Computed values

Sc2GeSe (space group I41/amd), (100) surface
functional: r²SCAN
E_vac − EF: 4.07 eV

LaNi2In2(1 0 0) (space group P4/nmm), spin polarisation off
functional: r²SCAN
E_vac − EF: 3.95 eV

Y2CH (space group R-3m), (10-17) surface
functional: GGA-PBEsol
E_vac − EF: 2.75 eV

B20-type manganese monogermanide(1 1 0)
functional: r²SCAN
E_vac − EF: 4.68 eV

Fe2Co3Ge (space group P-3m1), (10-14) surface
functional: r²SCAN
E_vac − EF: 4.79 eV

Ni3PtSi4 (space group P21/m), (012) surface, no spin
functional: r²SCAN
E_vac − EF: 4.85 eV

LaInO (space group P4/nmm), (101) surface
functional: r²SCAN
E_vac − EF: 2.74 eV

Ca3Mg4In4(1 1 0) (space group Immm)
functional: r²SCAN
E_vac − EF: 3.22 eV